{"formula": "In2 Se4 Te1", "sg": "#12", "xc": "at 0 K, the Pockels tensor", "max. clamped EO coefficient rij [pm/V]": 0.00, "clamped n³r/ε in the optimal direction (ε parallel to the applied field) [pm/V]": 0.00, "largest n³r at constant strain [pm/V]": 0.00}
{"formula": "Sb2Se5", "sg": "Ama2", "xc": "at 0 K, r²SCAN+rVV10", "max. clamped EO coefficient rij [pm/V]": 27.99, "largest n³r at constant strain [pm/V]": 767.7, "clamped n³r/ε in the optimal direction (ε parallel to the applied field) [pm/V]": 34.96}
{"formula": "NaPrSnS3", "sg": "P3m1", "xc": "at 0 K, r²SCAN+rVV10", "max. clamped EO coefficient rij [pm/V]": 9.86, "largest n³r at constant strain [pm/V]": 157.2, "clamped n³r/ε in the optimal direction (ε parallel to the applied field) [pm/V]": 8.45}
{"formula": "AgNbO3", "sg": "Pmc21", "xc": "at 0 K, r²SCAN", "max. clamped EO coefficient rij [pm/V]": 70.93, "clamped n³r along the optimal direction [pm/V]": 1055.8, "largest clamped electro-optic figure of merit n³r/ε with ε along the field [pm/V]": 11.79}
{"formula": "N11 Si6 Sm3", "sg": "#100", "xc": "at 0 K, r²SCAN", "max. clamped EO coefficient rij [pm/V]": 1.90, "clamped n³r/ε in the optimal direction (ε parallel to the applied field) [pm/V]": 1.96, "largest n³r at constant strain [pm/V]": 21.8}
{"formula": "Al3 Ba3 N5", "sg": "#198", "xc": "at 0 K, r²SCAN", "max. clamped EO coefficient rij [pm/V]": 3.15, "clamped n³r along the optimal direction [pm/V]": 42.0, "largest clamped electro-optic figure of merit n³r/ε with ε along the field [pm/V]": 2.43}
{"formula": "Ag3AsS4", "sg": "Pmn21", "xc": "at 0 K, r²SCAN", "max. clamped EO coefficient rij [pm/V]": 6.54, "largest n³r at constant strain [pm/V]": 137.1, "clamped n³r/ε in the optimal direction (ε parallel to the applied field) [pm/V]": 13.34}
{"formula": "K1 N3 O10 Ti1", "sg": "#4", "xc": "at 0 K, r²SCAN+rVV10", "max. clamped EO coefficient rij [pm/V]": 58.24, "largest n³r at constant strain [pm/V]": 272.0, "clamped n³r/ε in the optimal direction (ε parallel to the applied field) [pm/V]": 22.21}
{"formula": "Al4 Ba1 Sn1 Te8", "sg": "#5", "xc": "at 0 K, r²SCAN", "max. clamped EO coefficient rij [pm/V]": 26.69, "clamped n³r along the optimal direction [pm/V]": 529.7, "largest clamped electro-optic figure of merit n³r/ε with ε along the field [pm/V]": 25.16}
{"formula": "rhombohedral potassium niobate", "xc": "at 0 K, r²SCAN", "max. clamped EO coefficient rij [pm/V]": 40.46, "clamped n³r along the optimal direction [pm/V]": 427.4, "largest clamped electro-optic figure of merit n³r/ε with ε along the field [pm/V]": 14.65}
{"formula": "KTaO₃ (potassium tantalate)", "sg": "#221", "xc": "at 0 K, the Pockels tensor", "max. clamped EO coefficient rij [pm/V]": 0.00, "largest clamped electro-optic figure of merit n³r/ε with ε along the field [pm/V]": 0.00, "clamped n³r along the optimal direction [pm/V]": 0.0}
{"formula": "Al1 Na2 Nb1 O5", "sg": "#9", "xc": "at 0 K, r²SCAN", "max. clamped EO coefficient rij [pm/V]": 28.11, "clamped n³r along the optimal direction [pm/V]": 195.2, "largest clamped electro-optic figure of merit n³r/ε with ε along the field [pm/V]": 10.28}
{"formula": "Ca3 F4 S8 Sb4 Sr1", "sg": "#1", "xc": "at 0 K, r²SCAN+rVV10", "max. clamped EO coefficient rij [pm/V]": 30.74, "largest n³r at constant strain [pm/V]": 825.3, "clamped n³r/ε in the optimal direction (ε parallel to the applied field) [pm/V]": 42.30}
{"formula": "As2TeS2", "sg": "Pnn2", "xc": "at 0 K, r²SCAN+rVV10", "max. clamped EO coefficient rij [pm/V]": 12.28, "largest n³r at constant strain [pm/V]": 380.1, "clamped n³r/ε in the optimal direction (ε parallel to the applied field) [pm/V]": 27.10}
{"formula": "K2Ge2TaNbO10", "sg": "P-1", "xc": "at 0 K, the Pockels tensor", "max. clamped EO coefficient rij [pm/V]": 0.00, "largest clamped electro-optic figure of merit n³r/ε with ε along the field [pm/V]": 0.00, "clamped n³r along the optimal direction [pm/V]": 0.0}